Calculated properties

## the gas-phase dissociation ZrMeCl → ZrCl + CH3
ωB97M-V//ωB97X-D3(BJ) results
remark: not checked against measurements; a ground state's spin is unsure
bond dissociation energy at 0 K: 3.12 eV

## molybdenum carbide Mo2C in Pbcn
r2SCAN results
mean Bader charge of Mo: 0.80 e
mean Bader charge of C: -1.61 e